We ran PBEsol on rescaled r2SCAN geometries on a freestanding 0.43-nm-thick (0001)-oriented thin film of TaN (space group P-6m2, hexagonal) (conduction along [11-20] at 300 K, 3 layers of atoms, each face ending in tantalum) (remark: not checked against measurements; functionals differ widely on its moments) and found that its Sharvin conductance per unit width is 8.24 G₀/nm, its G_ballistic/A is 1.48 ×10¹⁵ S/m², its ballistic conductance per unit area normalised by its bulk value is 31.9 and its σ/σ_bulk in the constant relaxation time approximation with τ = τ_bulk is 25.7.

When a freestanding (111)-oriented monoclinic Hf0.5Zr0.5O2 (P21/c) thin film with a thickness of 4 cation layers (alternating Hf and Zr planes, bare surfaces) is calculated with r2SCAN on r2SCAN+rVV10 geometries (remark: not checked against measurements), the surface energy γ (mean of both faces) is 1.41 J/m², the energy above the bulk monoclinic (P21/c) polymorph is 540.0 meV per cation and the abs(E_vac(top face) − E_vac(bottom face)) is 0.01 eV.